First-principles data

Formula  Space group  Case  Theory  Result
portlandite (CaH2O2)  -  isolated sheet, 3-layer slab  LDA  electron affinity 0.7 eV
TaVSe4  P-6m2  neutral missing Se atom (next to 3 V), pure-element reservoirs, 24-atom supercell  PBE+D3(BJ)  defect formation energy 2.1 eV
hexagonal close-packed cadmium  -  ε_biaxial = +2%, strain plane (0001)  optB88-vdW  density of states within about 0.4 eV of the Fermi level 0.328 states/eV per atom
orthorhombic MgSiN2  Pna21  (010) surface, 16.2 Å film  HSE06@PBE  ionization energy 6.4 eV